Crystal & Symmetry & Theory & Remark & Density of states N(E) averaged over approximately E_F ± 0.2 eV [states/eV per atom] \\
\hline
InCuO & Cmme & BLYP & doubtful & 0.093 \\
Cu₂AgPt & P4/mmm & MS2 & - & 0.286 \\